First-principles data

With HSE06 on r2SCAN+rVV10 geometries, we obtain for the 180° domain wall parallel to (11-20) in CuBr (wurtzite, P6_3mc) (armchair inversion domain wall, biaxial strain of +3% normal to the polar axis) (remark: not checked against measurements) a wall energy of 73.5 mJ/m² and a barrier for the whole wall to move one step of 23.0 mJ/m².

With rev-vdW-DF2, we obtain for a 6-atom ruthenium cluster on the bare (110) surface of rutile TiO2 (without surface reaction) (remark: the same calculation in r2SCAN+rVV10 missed its lab check; depends on the slab's thickness; the flat form isn't level) an energy of the heaped or upright form less the flat-lying form of -2.61 eV.

Calculations on polar orthorhombic (Pca21) HfO2 ((111) film at -2% biaxial strain, single domain, axis 1 the long one and 3 along the polarization as counted from fluorite) with DFT (r2SCAN) (remark: not checked against measurements) yield a piezoelectric constant d33,f of a clamped film (along its normal) of -2.71 pm/V.

With r2SCAN+rVV10, we obtain for the non-polar Pbcn phase of Hf0.75Zr0.25O2 (no applied stress, one SQS realization with cell contents Hf24Zr8O64) an effective coordination number of Hf of 5.9, a mean bond length of Hf of 2.082 Å, an effective coordination number of Zr of 5.8, a mean bond length of Zr of 2.095 Å, an effective coordination number of O of 2.9 and a mean bond length of O of 2.085 Å.

With ωB97M-V//ωB97X-D3(BJ), we obtain for the Ru⁺ + OAc⁻ ion-pair channel in electron collisions with gas-phase Ru(OAc) (remark: not checked against measurements; an atom's spin-orbit lowering may be too small) a thermochemical threshold energy at 0 K of 7.57 eV.

Calculations on strontium-doped ZrO2 in the polar Pca2_1 phase, Sr on 3.12% of cation sites with compensating V_O on 1.56% of O sites ((111)-oriented film, ε = +3% (biaxial), one Zr31SrO63 special quasirandom structure, monodomain, x1 along the long cell axis, x3 along P referenced to fluorite) with DFT (r2SCAN) (remark: not checked against measurements; the polar phase is strongly distorted) yield a piezoelectric constant e33 of -1.68 C/m², a piezoelectric constant e31 of -3.18 C/m², a piezoelectric constant e32 of -3.14 C/m², a piezoelectric constant e15 of -0.32 C/m² and a piezoelectric constant e24 of 0.92 C/m².

With LAK on r2SCAN geometries, we obtain for an O atom (bonded to 2 In and 1 Ga; to 3 In and 1 Ga without the defect; 3.34 Å from the defect) at interstitial H (charge -1; as a hydroxyl; nearest metals Zn at 2.4 Å, In at 2.7 Å, In at 2.8 Å, Ga at 2.8 Å and Ga at 3.0 Å) in amorphous In-Ga-Zn oxide (In:Ga:Zn = 1:3:2) (remark: such values missed their lab check; a learned potential made the glass; it may ionize in a larger cell; metals trap two of the electrons, and in HSE06 such forms are almost never as stable as charge +1) a quadrupole coupling C_Q of ¹⁷O of 4.32 MHz.

With LAK on r2SCAN geometries, we obtain for a Zn atom (bonded to 4 O; 3.55 Å from the defect) at interstitial H (charge -1; as a hydroxyl; nearest metals Zn at 2.4 Å, Zn at 2.5 Å, In at 2.6 Å, In at 2.6 Å and In at 3.1 Å) in amorphous mixed oxide of indium, gallium and zinc in the atomic proportions 5:1:6 (remark: such values missed their lab check; a learned potential made the glass; it may ionize in a larger cell; metals trap two of the electrons, and in HSE06 such forms are almost never as stable as charge +1; includes a lasting rearrangement of the glass) a quadrupole coupling C_Q of ⁶⁷Zn of -20.9 MHz.

With transition-state theory on r2SCAN+rVV10, we obtain for the reaction O-H* + Hf(MeCp)2Me2 → O-Hf(MeCp)2Me* + CH4 (Hf(MeCp)2Me2 = dimethylbis(methylcyclopentadienyl)hafnium) at a full inhibitor layer of acetic acid (bound by AcOH + OH* → C2H3O2* + H2O; 3.4 per nm²), less one molecule per cell, on OH-terminated amorphous SiO2 (4.1 OH nm⁻²) (1.45 nm² periodic slab, gas held at 10 Pa) (remark: not checked against measurements; one patch of a glass that a learned potential made; the separated products may be too high; the slab has a lower form; with estimated vibrations) a Arrhenius activation energy of desorption of the gaseous product (250 °C) of 0.10 eV, a log10 of the prefactor of desorption of the gaseous product in s⁻¹ (250 °C) of 13.0 and a log10 of the rate constant of desorption of the gaseous product in s⁻¹ (250 °C) of 12.0.

Calculations on the gas-phase dissociative electron attachment e⁻ + BCl(OH) → B(OH) + Cl⁻ with ωB97M-V//ωB97X-D3(BJ) (remark: not checked against measurements) yield a thermochemical threshold energy at 0 K of -0.57 eV.

Calculations on gaseous AsMe2(SMe) (name: (methanethiolato)dimethylarsine) with ωB97M-V without VV10//ωB97X-D3(BJ) yield a dipole moment of 1.02 D.

With r2SCAN-D4//ωB97X-D3(BJ), we obtain for gaseous HfCl2(NH3) (name: amminedichlorohafnium) (remark: not checked against measurements) a vertical ionization energy of 6.33 eV, an adiabatic ionization energy of 5.67 eV, a vertical electron affinity of 0.56 eV, an adiabatic electron affinity of 0.57 eV and an anion vertical detachment energy of 0.75 eV.

Calculations on the gas-phase dissociative electron attachment e⁻ + TaO(OH) → TaO + OH⁻ with CCSD(T)//ωB97X-D3(BJ) (remark: not checked against measurements) yield a thermochemical threshold energy at 0 K of 3.20 eV.

Calculations on a Zn atom (bonded to 4 O; to 5 O without the defect; 2.02 Å from the defect) at an O vacancy (charge 0; the missing O was bonded to 1 In, 1 Ga and 1 Zn; nearest metals Ga at 1.4 Å, In at 1.8 Å, Zn at 2.0 Å, In at 3.6 Å and In at 3.8 Å) in amorphous mixed oxide of indium, gallium and zinc in the atomic proportions 2:1:1 with HSE06 on r2SCAN geometries (remark: such values missed their lab check; a learned potential made the glass; the sign means little, as η is near 1) yield a quadrupole coupling C_Q of ⁶⁷Zn of -17.5 MHz.

Calculations on an O vacancy with 2 N in place of 2 O beside it near the interface of amorphous HfO2 on amorphous In3GaZn2O8 (0.5 Å into the amorphous In3GaZn2O8 from interface 1) with DFT (r2SCAN) (remark: one site in one model; the glass itself may hold the carrier; the defect moves or rebonds away from this site; includes a wider rearrangement of the stack; the same calculation in HSE06 missed its lab check) yield a transition level above valence band of amorphous In3GaZn2O8 (+3/0) of 1.09 eV.

Calculations on an ordered alloy with Si on 1 of 8 Al sites in AlN (P63mc) (wurtzite structure, neutral Al7SiN8 cell of symmetry P3m1, in shear on (10-10) along [-12-10], other stresses relaxed) with RPBE (remark: not checked against measurements; earlier instabilities weren't tested) yield an ideal shear strength (first peak of the true stress) of 16.7 GPa, an engineering shear strain at the peak stress of 24.5 % and a change in the ideal shear strength from the pure host's of -6.9 %.

Calculations on an unsupported 6-cation-layer (001) slab cleaved from ferroelectric o-HfO2 (Pca21) (polar axis c, 1×2 cell, with 2 × (OH⁻ added on the positive face and H⁺ added on the negative face), doped with 1 La for Hf and 1 interstitial H per 52 Å² cell, dopants in the outermost cation layer at the polarization's negative face) with one-shot HSE06 on r2SCAN+rVV10 orbitals and geometries (remark: not checked against measurements; sensitive to the arrangement of H; the k-mesh can miss a band edge) yield an ionisation energy (polarization's positive face) of 7.63 eV, an ionisation energy (polarization's negative face) of 6.07 eV, an electron affinity (polarization's positive face) of 2.47 eV, an electron affinity (polarization's negative face) of 0.91 eV and a calculated band gap (counting any surface states) of 5.16 eV.

With HSE06 + Boltzmann transport with a constant relaxation time, we obtain for Zr5AgIn3 (P63/mcm) (r2SCAN structure) (remark: the same calculation in r2SCAN missed its lab check on Hall coefficients for a constant mean free path; a component's sign depends on the scattering that is assumed; so anisotropic that a polycrystal's value can lie far from the mean) an ordinary weak-field Hall coefficient at 295 K (negative if electron-like) (field along a) of -1.50 ×10⁻¹⁰ m³/C, an ordinary weak-field Hall coefficient at 295 K (negative if electron-like) (field along c) of 9.75 ×10⁻¹⁰ m³/C and an ordinary weak-field Hall coefficient at 295 K (negative if electron-like) (averaged over directions) of 2.25 ×10⁻¹⁰ m³/C.

With HSE06 ΔSCF on r2SCAN geometries, we obtain for a Zn atom (neighbours O at 1.85, 1.90 and 1.92 Å; nearest metal Zn at 2.72 Å; 1.73 Å from the defect) at an O vacancy (charge +2; the missing O was bonded to 2 In and 2 Zn; nearest metals Zn at 1.7 Å, In at 2.6 Å, Ga at 3.0 Å, Zn at 3.1 Å and Zn at 3.2 Å) in amorphous In-Ga-Zn oxide (In:Ga:Zn = 1:1:2) (remark: not checked against measurements; a learned potential made the glass; includes a lasting rearrangement of the glass; without the cell's charged background, about 0.2 eV higher per unit of positive charge) a core-level Zn 2p binding-energy shift (relative to its element's mean in the defect-free film) of 0.97 eV.

With r2SCAN-D4//ωB97X-D3(BJ), we obtain for the gas-phase dissociative ionization e⁻ + Te(NH2)2 → Te(NH2)⁺ + NH2 + 2 e⁻ (remark: not checked against measurements; a ground state's spin is unsure) a thermochemical threshold energy at 0 K of 10.20 eV.

With ωB97M-V/SMD//B3LYP-D4, we obtain for the aqueous reaction HF + GeH2(OH)(GeH3) → H2 + GeHF(OH)(GeH3) (undissociated molecules at 1 mol/L in pure water, no explicit solvent) (remark: checked against only a few measurements; the continuum hydrates HF too weakly) a Gibbs energy of reaction at 25 °C of -52.5 kJ/mol and an electronic energy of reaction of -49.3 kJ/mol.

With HSE06 on r2SCAN geometries, we obtain for an O atom (bonded to 2 In, 1 Ga and 1 Zn; 3.74 Å from the defect) at an O vacancy holding one H (charge +1; as H on metal; the missing O was bonded to 3 In and 1 Zn; nearest metals Zn at 1.8 Å, In at 2.2 Å, In at 2.3 Å, In at 2.5 Å and In at 3.6 Å) in amorphous mixed oxide of indium, gallium and zinc in the atomic proportions 5:1:3 (remark: such values missed their lab check; a learned potential made the glass) a quadrupole coupling C_Q of ¹⁷O of -1.49 MHz.

With B2GP-PLYP-D3(BJ)//ωB97X-D3(BJ), we obtain for the gas-phase dissociation ZrCpF2 → ZrCpF + F (remark: not checked against measurements) a bond dissociation energy at 0 K of 6.68 eV.

Calculations on the etch step *WI2 + *I → WI3(g) (the W is an adatom, and takes I from the terrace) on I-covered W(110) (0.9 I atoms per nm² on the terrace) (1.13 nm² supercell) with r2SCAN+rVV10 (remark: other bonds change too) yield a zero-point correction to the activation barrier of -0.01 eV.